Calculated properties

Substitutional tin on the zinc site in Mg₆IrZn [I4/mmm] (1 in 9) was studied in r²SCAN, where its density of states within about 0.4 eV of the Fermi level equals 0.298 states/eV per atom. Ru₅CoAl₆ [P4/mmm] was studied in LDA, where its density of states within about 0.4 eV of the Fermi level equals 0.713 states/eV per atom. Substitutional cadmium on the palladium site in Pd₄Ag₃Cu [C2/m] (1 in 16) was studied in BEEF-vdW, where its density of states within about 0.4 eV of the Fermi level equals 0.498 states/eV per atom. Within r²SCAN+SOC, substitutional gallium on the aluminum site (site 1 of 3) in AgAl₅ [P4/mmm] (1 in 20) is found to have a density of states within about 0.4 eV of the Fermi level of 0.348 states/eV per atom. Within r²SCAN, a neutral selenium-on-scandium antisite defect (site 2 of 3) in Sc₅AsSe₄ [Immm] (30-atom cell) is found to have a density of states within about 0.4 eV of the Fermi level of 0.407 states/eV per atom. Within MS-PBEl, substitutional titanium on the vanadium site (13-fold site) in a sheet of V₃S₂ (16.7% Ti) is found to have a density of states within about 0.4 eV of the Fermi level of 0.661 states/eV per atom. Within r²SCAN+SOC, Ru₆CoAg [P4/mmm] is found to have a density of states within about 0.4 eV of the Fermi level of 1.231 states/eV per atom. Within HSE12, AuSb₄Te₇ [P3̄m1] is found to have a density of states within about 0.4 eV of the Fermi level of 0.249 states/eV per atom. A neutral molybdenum vacancy (site 1 of 2) in TaMo₂ReSe₈ [Pmm2] (24-atom cell) was studied in r²SCAN+rVV10, where its density of states within about 0.4 eV of the Fermi level equals 0.366 states/eV per atom, its spin polarisation near the Fermi level equals 0.90 % and its largest spin moment on one atom equals 0.339 μB. Within HSE, FeCoNi₂B₂ [Cm] is found to have a density of states within about 0.4 eV of the Fermi level of 0.232 states/eV per atom, a spin polarisation near the Fermi level of 0.26 % and a largest spin moment on one atom of 2.968 μB. A neutral tantalum vacancy (4-fold site) in Ta₂W₂S₇Te [P1] (24-atom cell) was studied in r²SCAN+D3(BJ), where its density of states within about 0.4 eV of the Fermi level equals 0.356 states/eV per atom. Within LDA, a neutral silver vacancy (site 2 of 3) in Ag₅Al [Pmmn] (24-atom cell) is found to have a density of states within about 0.4 eV of the Fermi level of 0.304 states/eV per atom. Within GGA-PBEsol, La₃Ni [Pnma] is found to have a density of states within about 0.4 eV of the Fermi level of 1.218 states/eV per atom. Within optB88-vdW, W₂N₃ [P6₃/mmc] is found to have a density of states within about 0.4 eV of the Fermi level of 0.393 states/eV per atom. La3CoAl3Sn2 [P31m] was studied in LAK (remark: doubtful: the average over energy may be far from the value at the Fermi level itself, and can even change the other way), where its density of states within about 0.4 eV of the Fermi level equals 0.459 states/eV per atom. Hf₂NiAl₃ [R3̄m] was studied in HSE, where its density of states within about 0.4 eV of the Fermi level equals 0.560 states/eV per atom. Within OFR2, a neutral indium-on-rhodium antisite defect in Ca₂RhIn₃ [R3̄m] (24-atom cell) is found to have a density of states within about 0.4 eV of the Fermi level of 0.482 states/eV per atom. Within HSE, a neutral aluminum vacancy (site 3 of 4) in Mo₂CuAl₉ [P312] (36-atom cell) is found to have a density of states within about 0.4 eV of the Fermi level of 0.422 states/eV per atom. VFe₂Zn₃ [P4/mmm] was studied in GGA-PBEsol, where its density of states within about 0.4 eV of the Fermi level equals 0.629 states/eV per atom, its spin polarisation near the Fermi level equals -11.11 % and its largest spin moment on one atom equals 2.364 μB. Within HSE12, As substituting for Sb in Ti2SbS [R3m] (1 in 16) is found to have a density of states within about 0.4 eV of the Fermi level of 0.447 states/eV per atom. Within r²SCAN, Y2Zn8InGa [Immm] is found to have a density of states within about 0.4 eV of the Fermi level of 0.321 states/eV per atom and an energy of mixing from YZn4Ga and YZn4In in the Cmmm structure of 3.712 meV/atom. Within r²SCAN, a neutral Nd vacancy in NdH3O3 [P63/m] (28-atom cell) (remark: doubtful: the cell isn't fully relaxed) is found to have a density of states within about 0.4 eV of the Fermi level of 0.424 states/eV per atom, a spin polarisation near the Fermi level of 90.84 %, a net spin moment of the cell of 6 μB and a largest spin moment on one atom of 2.618 μB. Pb substituting for Ga in Cr2GaC MAX phase [P63/mmc] (1 in 8) was studied in HISS, where its density of states within about 0.4 eV of the Fermi level equals 0.211 states/eV per atom, its spin polarisation near the Fermi level equals 46.23 %, its net spin moment of the cell equals 46.83 μB and its largest spin moment on one atom equals 3.039 μB. Substitutional tantalum on the zirconium site (site 1 of 3) in Zr₅Ga₂C₃ [C2/m] (1 in 15) was studied in r²SCAN, where its density of states within about 0.4 eV of the Fermi level equals 0.292 states/eV per atom.